Computed values

crystal & theory & remark & Φ$_{Bn}$ [eV] & Φ$_{Bp}$ [eV] \\
\hline
rhombohedral Bi(0001) contact on monoclinic CaGa$_{4}$O$_{7}$(20$\bar{1}$) & r²SCAN+rVV10 with HSE06 band edges & this method failed a lab check: a barrier's change between two metals on one substrate & 1.54 & 2.95 \\